DFT results

- low-cristobalite SiO₂(101) (single-silanol coverage: 4.9 nm⁻²), band of the rock of CH2 bonded to two C (mixed with the Si-O stretch of OH bonded to Ir and Si; bend of CH bonded to two C and Ir; the 2nd highest in wavenumber of 5 such; one mode per cell) at the reacting site after the step O-H* + Ir(EtCp)(cod) → O-Ir(cod)* + EtCpH (cod = 1,5-cyclooctadiene), 1.6 nm² cell: r2SCAN+rVV10 (remark: the product may have lower forms) fraction of the band's vibrational character from the assigned motion 37 %